one-shot HSE06 on r2SCAN+rVV10 orbitals and geometries run on free-standing (10-11) film of 8 cation layers cut from hexagonal (P-3m1) La2O3, indexed with a = 3.9 Å, b = 3.9 Å, c = 6.1 Å, no adsorbates (remark: not checked against measurements; the k-mesh can miss a band edge) finished: electron affinity (from the bulk band edge, mean of both faces) = -2.41 eV
PBE0-D3(BJ) run on gas-phase reaction AlMe2(StBu) → AlMe2(SH) + Me2C=CH2 (remark: not checked against measurements) finished: reaction enthalpy at 298 K = 71.2 kJ/mol, reaction entropy at 298 K and 1 bar = 185 J/(mol K)
optB86b-vdW run on bilayer of H-MoSTe (S-Mo-Te from the bottom) on MoSe2 in AbA BcB stacking, registry given bottom first, anions in caps, strained to a shared lattice constant a (remark: not checked against measurements) finished: valence band maximum relative to the vacuum above = -3.889 eV, conduction band minimum relative to the vacuum above = -3.479 eV
DFT-r2SCAN run on Ru (ruthenium) (space group P6_3/mmc), isolated 0.64 nm thick (0001) slab, 3-monolayer film, J ∥ [1-100], 300 K (remark: not checked against measurements) finished: ballistic conductance per width = 13.2 G₀/nm, ballistic conductance per cross-sectional area = 1.59 ×10¹⁵ S/m², ratio to the bulk's ballistic conductance per area = 1.13, ratio to the bulk's conductivity (at the same constant relaxation time) = 0.967
ωB97M-V/SMD//B3LYP-D4 run on the second transition state in the aqueous cleavage of the In-O bond of In(OH)F(H2O)-OIn(OH)2(H2O) (a cluster model of In2O3) by HF2⁻, 3 further explicit waters, etchant at 1 mol/L, a path on which the metal first binds the new group; at this point: In-O breaks finished: In-O Wiberg bond order (bond to the leaving group) = 0.08, intrinsic atomic orbital charge on the central In = 1.63 e, intrinsic atomic orbital charge on the leaving O = -0.93 e
r2SCAN-D4//PBE0-D3(BJ) run on the gas-phase reaction SbH2(SH) → SbH2 + SH (remark: not checked against measurements) finished: bond dissociation enthalpy at 298 K = 243.9 kJ/mol
detailed balance with unit sticking on r2SCAN+rVV10//rev-vdW-DF2 run on SiFI3(ads) on CoSi2(111) with Si termination (remark: the same calculation in rev-vdW-DF2 missed its lab check on binding energies) finished: log10 of the desorption rate constant in s⁻¹ (200 °C) = 11.0, log10 of the desorption rate constant in s⁻¹ (300 °C) = 12.0, log10 of the desorption rate constant in s⁻¹ (400 °C) = 12.7
r2SCAN+rVV10 run on bare Mo(110) slab, reaction MoO2Cl2 → MoO2Cl* + Cl* at a full inhibitor layer of trimethylamine (bound by NMe3 → C3H8N* + ½ H2; 3.3 per nm²), less one molecule per cell,, A = 1.54 nm² per cell (remark: not checked against measurements; its electronic state is in doubt) finished: reaction energy (from the separated reactants to the adsorbed products) = -4.99 eV
r2SCAN with semicore states run on a-In–Ga–Zn–O with cation ratio In:Ga:Zn = 3:1:2, O atom (bonded to 1 In and 3 Zn at 1.89 to 2.29 Å), quenched structure 4, no defects (remark: such values missed their lab check; a learned potential made the glass) finished: quadrupole coupling C_Q of ¹⁷O = -3.86 MHz
r2SCAN+rVV10 run on pseudomorphic Pd/Al(111), 3 ML finished: work function = 5.24 eV, shortest distance from the first layer to substrate Al = 2.51 Å, magnitude of the top layer's Hirshfeld spin moment per atom = 0.37 μB, top layer's d-band centre relative to the Fermi level = -1.72 eV
B2GP-PLYP-D3(BJ)//ωB97X-D3(BJ) run on the gas-phase dissociative electron attachment e⁻ + Mn(OH) → Mn + OH⁻ (remark: not checked against measurements) finished: thermochemical threshold energy at 0 K = 1.47 eV
DFT-PBEsol run on TaC (space group Fm-3m), randomly placed Ru atoms on Ta sites, 2.9 per 100 lattice sites, or 6% of the Ta sites finished: density = 14.3 g/cm³, volume change from the perfect crystal with as many sites (uncertain by 0.5 points or more) = -0.4 %
DFT-HSE06 run on In4AsP3 (space group P-43m), Cl on P's site, an ordered alloy (remark: a further charge may be stable) finished: highest stable charge = 2 e, lowest stable charge = 0.00 e
TASK run on Si dangling bond backed by two Si and one Ge near the interface of the HfO2/SiO2 stack on Si0.5Ge0.5(001) strained to Si, 0.6 Å into Si0.5Ge0.5 from interface 1 (top (001) face of Si0.5Ge0.5, in contact with SiO2) (remark: one site in one model; the same calculation in HSE06 failed its lab check on Si and SiC) finished: transition level above valence band of Si0.5Ge0.5 (0/-1) = 0.07 eV
LAK on r2SCAN geometries run on underdense amorphous InGaZnO4 of density 4.75 g/cm³, Ga atom (bonded to 4 O at 1.80 to 1.88 Å) (the lower in coupling of 2 such), quenched structure 4, no defects (remark: such values missed their lab check; a learned potential made the glass) finished: quadrupole coupling C_Q of ⁷¹Ga = -18.3 MHz
r2SCAN-D4//ωB97X-D3(BJ) run on reaction Ir(SiH3)(CO)4(g) + e⁻ → Ir(CO)4⁻(g) + SiH3(g) (remark: not checked against measurements) finished: thermochemical threshold energy at 0 K = -0.33 eV